| crystal | system | method | remark | ¹¹⁵In nuclear quadrupole coupling constant (C_Q) [MHz] | η_Q |
|---|---|---|---|---|---|
| amorphous InGaZnO4 | In atom (bonded to 5 O; 3.43 Å from the defect) at an O vacancy (charge 0; the missing O was bonded to 2 Ga and 1 Zn; nearest metals Ga at 1.3 Å, Zn at 1.9 Å, Ga at 2.5 Å, Ga at 3.1 Å and Zn at 3.4 Å) | r2SCAN meta-GGA | such values missed their lab check, which had only other elements; a learned potential made the glass | 155 | 0.45 |